{"compound": "silver gallate (100)", "space_group": "No. 33", "system": "thickness t = 13.6 Å", "method": "r²SCAN+rVV10", "remark": "doubtful: it includes the strain energy of another functional's geometry", "γ_surf [J/m²]": 1.16}
{"compound": "Ir1 V11", "space_group": "No. 71", "method": "vdW-DF-C09", "N(E) within ~0.4 eV of EF [states/eV per atom]": 1.243}